When β-GaS [P63/mmc] is calculated with G₀W₀@r2SCAN, the calculated G₀W₀ gap is 2.71 eV. When GaS (P63/mmc) is measured, the band gap is 2.5 eV.
When magnesium carbonate [Pnma] is calculated with G₀W₀@r2SCAN, the calculated G₀W₀ gap is 8.61 eV.
We ran G₀W₀@r2SCAN on AlBa₃O₃NHF [Pnma] and found that its calculated G₀W₀ gap is 5.62 eV.
We ran G₀W₀@r2SCAN on K2NaYF6 [P21/c] and found that its calculated G₀W₀ gap is 11.60 eV.
We ran G₀W₀@r2SCAN on Si₂Se₃S [I2₁2₁2₁] and found that its calculated G₀W₀ gap is 3.15 eV.
When Ga₄Na₃KTe₈ [P2₁] (against: water) is calculated with G₀W₀@r2SCAN, the calculated G₀W₀ gap is 2.81 eV.
We ran G₀W₀@r2SCAN on AlScMg₂O₅ [Cmcm] and found that its calculated G₀W₀ gap is 6.94 eV.
We ran G₀W₀@r2SCAN on ZrTm₂S₅ [Pnma] (against: TiO2) (remark: 4f levels left out) and found that its calculated G₀W₀ gap is 2.38 eV.
When CaHg₃Cd₃O₇HCl [C2/m] is calculated with G₀W₀@r2SCAN, the calculated G₀W₀ gap is 2.49 eV.
We ran G₀W₀@r2SCAN on NbO2(NO3) [C2/c] and found that its calculated G₀W₀ gap is 3.03 eV.
When NaCsSe₂ [P6₃/mmc] is calculated with G₀W₀@r2SCAN, the calculated G₀W₀ gap is 2.66 eV.
When La₄Ba₂LiCsNF₁₅ [Cmmm] is calculated with G₀W₀@r2SCAN, the calculated G₀W₀ gap is 5.72 eV.
We ran G₀W₀@r2SCAN on Ca₂CN₂F₂ [P3̄m1] and found that its calculated G₀W₀ gap is 6.80 eV.
We ran G₀W₀@r2SCAN on W₂Ti₂Pb₃O₁₃ [Fmm2] and found that its calculated G₀W₀ gap is 2.06 eV.
We ran G₀W₀@r2SCAN on SrBiO3 [P21/c] (against: water) and found that its calculated G₀W₀ gap is 1.23 eV.
We ran G₀W₀@r2SCAN on bismuth oxide [Cmcm] and found that its calculated G₀W₀ gap is 3.57 eV. When Bi2O3 (phase not stated) is measured, the band gap is 2.8 eV (n-type).
When CdMgGe₂N₄ [Pc] (against: water) is calculated with G₀W₀@r2SCAN, the calculated G₀W₀ gap is 3.24 eV.
We ran G₀W₀@r2SCAN on Cs₂Ge₂SiO₇ [Cc] and found that its calculated G₀W₀ gap is 6.15 eV.
We ran G₀W₀@r2SCAN on Sr₂CN₂F₂ [P3̄m1] and found that its calculated G₀W₀ gap is 6.43 eV.
When BaSiB₂O₆ [R3̄] is calculated with G₀W₀@r2SCAN, the calculated G₀W₀ gap is 8.08 eV.
When Zn₃Mg₇Cs₁₀As₁₀ [C222] is calculated with G₀W₀@r2SCAN, the calculated G₀W₀ gap is 1.98 eV.
When ScMgTmCS₂ [P3m1] (against: TiO2) is calculated with G₀W₀@r2SCAN (remark: 4f levels left out), the calculated G₀W₀ gap is 1.42 eV.
We ran G₀W₀@r2SCAN on Pt4Br7F9 [Pm] and found that its calculated G₀W₀ gap is 1.91 eV.
We ran G₀W₀@r2SCAN on Bi6TeO12 [R-3] and found that its calculated G₀W₀ gap is 3.82 eV.